First-principles data

Calculations on ZrSe2S (space group P21/m) with r2SCAN+rVV10 yield a density of 5.13 g/cm³, an energy above competing phases of -14 meV/atom and a cohesive energy of 4.95 eV/atom.
Calculations on α-vanadium oxysulfate (space group P4/n) with r2SCAN+U+rVV10 yield a density of 3.52 g/cm³ and an energy above competing phases of 11 meV/atom. Experimentally, it has a density of 3.36 g/cm³ (α, powder, X-ray density).
With r2SCAN meta-GGA, we obtain for Zr3CuN (space group Cmcm) a density of 7.04 g/cm³, a cohesive energy of 6.10 eV/atom and a states at Fermi level of 0.663 per eV per atom.
With r2SCAN meta-GGA, we obtain for PdSn4 (space group Ccce) a density of 8.00 g/cm³, an energy above competing phases of 55 meV/atom, a cohesive energy of 3.58 eV/atom and a states at Fermi level of 0.32 per eV per atom.
Calculations on Ba3Cr2O8 (space group C2) with r2SCAN+U yield a density of 5.24 g/cm³ and an energy above competing phases of -34 meV/atom. In experiments on Ba3Cr2O8 (hexagonal, R-3m), the density is 5.25 g/cm³ (298 K).
With r2SCAN+U+rVV10, we obtain for Cu6Mn9O20 (space group Cm) a density of 5.50 g/cm³, an energy above competing phases of 24 meV/atom and a states at Fermi level of 0.07 per eV per atom.
With r2SCAN meta-GGA, we obtain for Ti2PdC (space group P63/mmc) a density of 6.80 g/cm³, an energy above competing phases of 46 meV/atom, a cohesive energy of 6.03 eV/atom and a states at Fermi level of 0.84 per eV per atom.
Calculations on Ti5Hg2C3 (space group R-3m) with r2SCAN meta-GGA yield a density of 8.14 g/cm³, an energy above competing phases of -14 meV/atom, a cohesive energy of 5.48 eV/atom and a states at Fermi level of 0.37 per eV per atom.
Calculations on La3Co2Ga3 (space group Cmcm) with r2SCAN meta-GGA yield a density of 7.08 g/cm³, an energy above competing phases of 105 meV/atom, a cohesive energy of 4.13 eV/atom and a states at Fermi level of 0.61 per eV per atom.
Calculations on Rb3CoBr5 (space group Pnma) with r2SCAN+U+rVV10 yield a density of 3.85 g/cm³ and an energy above competing phases of -7 meV/atom.
With r2SCAN+rVV10, we obtain for CaSn4Te5 (space group R-3m) a density of 5.98 g/cm³, an energy above competing phases of 27 meV/atom and a cohesive energy of 3.45 eV/atom.
With r2SCAN meta-GGA, we obtain for LiSiB (space group P63mc) a density of 2.45 g/cm³, an energy above competing phases of 110 meV/atom and a cohesive energy of 4.25 eV/atom.
With r2SCAN meta-GGA, we obtain for NbNiB2 (space group Pnma) a density of 7.52 g/cm³, an energy above competing phases of -34 meV/atom, a cohesive energy of 6.54 eV/atom and a states at Fermi level of 0.23 per eV per atom.
With r2SCAN+rVV10, we obtain for zinc blende magnesium selenide (space group F-43m) a density of 3.29 g/cm³, an energy above competing phases of 24 meV/atom and a cohesive energy of 3.71 eV/atom. When MgSe (cubic) is measured, the density is 4.2 g/cm³. When MgSe (phase not stated) is measured, the cohesive energy is 662 kJ/mol, or 3.43 eV per atom (heats of formation).
Calculations on Tb4CdS2 (space group Cmcm) with r2SCAN meta-GGA yield a density of 7.66 g/cm³, an energy above competing phases of 6 meV/atom and a states at Fermi level of 0.60 per eV per atom.
Calculations on PtAg8 (space group I4/mmm) with r2SCAN meta-GGA yield a density of 11.51 g/cm³, an energy above competing phases of 9 meV/atom, a cohesive energy of 3.20 eV/atom and a states at Fermi level of 0.25 per eV per atom.